Simulation summary

scandium aluminate (ScAlO₃) in R3̄, temperature: 300 by Boltzmann equation in PET-MAD (on a structure that the potential relaxed and DFT didn't) -> direction-averaged lattice thermal conductivity at 300 K from the phonon BTE with a machine-learning interatomic potential 15.00 W/m-K, highest principal lattice thermal conductivity at 300 K from the Peierls–Boltzmann equation with a machine-learned force field 15.50 W/m-K, Boltzmann-transport lattice thermal conductivity κl along the poorest-conducting direction at 300 K from a machine-learned force field 14.7 W/m-K, κph anisotropy ratio (max/min, 300 K, MLFF + BTE) 1.05, orientation-averaged phonon thermal conductivity at 300 K excluding phonon-isotope scattering (BTE with MLIP force constants) 15.00 W/m-K, avg. phonon linewidth/frequency (300 K, BTE, ML potential) 1.4 %
CuInSi₂P₄ in I4̄ by r²SCAN -> formation energy from the elements -0.3 eV/atom